{"compound": "Y2MgGeO6", "space_group": "R-3, rhombohedral", "system": "(11-20) face, t_film = 10.8 Å", "method": "r²SCAN", "electron affinity (EA) [eV]": 2.55}
{"compound": "PbCdEu", "space_group": "P63mc, hexagonal", "method": "HSE06", "net magnetization [μ_B/atom]": 2.34}
{"compound": "D011 Al3Ni", "system": "(001) face, t_film = 7.2 Å", "method": "BEEF-vdW", "electronic DOS in a window of about ±0.2 eV centered on the Fermi energy [states/eV per atom]": 0.340}
{"compound": "Pt2TiMgSr", "space_group": "I-4m2, tetragonal", "system": "Cd at the Mg position, 1 out of 5", "method": "HSE06", "remark": "doubtful: it includes the strain energy of another functional's geometry", "energy of substitution [eV]": 0.73}
{"compound": "BiBaO3", "space_group": "R3, rhombohedral", "system": "neutral Bi vacancy defect (site 1 of 2), supercell size: 30 atoms", "method": "r²SCAN", "remark": "doubtful: the moment doesn't fit the electron count, so bands are partly filled on this k-mesh", "net spin magnetisation per cell [Bohr magnetons]": 1.869, "maximum site-projected spin moment [Bohr magnetons]": 0.569}
{"compound": "MoScB2", "space_group": "Amm2, orthorhombic", "method": "MACE-MPA-0 (machine-learned potential)", "V/N [Å³/atom]": 11.6}
{"compound": "Ga6P5Sb", "space_group": "Cm, monoclinic", "method": "MACE-MPA-0+D3(BJ) (machine-learned potential)", "remark": "without LO-TO splitting", "ω_max(Γ) [cm^-1]": 419}
{"compound": "SrPt2O6", "space_group": "P-31m", "system": "neutral O vacancy, 27-atom cell, from the pure elements", "method": "PBEsol", "defect formation enthalpy ΔH_f [eV]": 2.01}
{"compound": "CuSrAs", "space_group": "P63/mmc, hexagonal", "system": "Zn at the Cu position, 1 out of 8", "method": "HSE06", "remark": "doubtful: it includes the strain energy of another functional's geometry", "energy of substitution [eV]": 0.80}
{"compound": "Pd5V2", "space_group": "C2/c, monoclinic", "system": "(001) face, t_film = 10.4 Å", "method": "MEAM (force field)", "surface energy σ [J/m^2]": 2.28}
{"compound": "InIrSc2O8", "space_group": "Cmmm, orthorhombic", "system": "neutral O vacancy defect (next to 1 In and 2 Sc), 24-site supercell, all Δμ = 0 relative to the elemental phases", "method": "r²SCAN", "defect formation enthalpy ΔH_f [eV]": 1.17}
{"compound": "MgZn2O3", "space_group": "Amm2", "system": "Cu substituting for Zn (site 3 of 4), 1 in 8", "method": "rVV10", "net spin magnetisation per cell [Bohr magnetons]": 1, "maximum site-projected spin moment [Bohr magnetons]": 0.586}
{"compound": "Cs2AgCuBr6", "space_group": "I4/mmm", "system": "(100) surface, 7.4 Å film", "method": "SOGGA", "remark": "doubtful: it includes the strain energy of another functional's geometry", "surface energy σ [J/m^2]": 0.14}
{"compound": "Rh8Cr", "space_group": "I4/mmm, tetragonal", "system": "(100) face, t_film = 8.0 Å", "method": "HISS", "electronic DOS in a window of about ±0.2 eV centered on the Fermi energy [states/eV per atom]": 0.663}
{"compound": "Cu3AsSe4", "space_group": "Pmn21, orthorhombic", "system": "neutral Se self-interstitial, supercell size: 32 atoms", "method": "LDA", "electronic DOS in a window of about ±0.4 eV centered on the Fermi energy [states/eV per atom]": 0.422}
{"compound": "KNO2", "space_group": "P21/c, monoclinic", "system": "(010) face, t_film = 14.3 Å", "method": "PBEsol", "surface energy σ [J/m^2]": 0.21}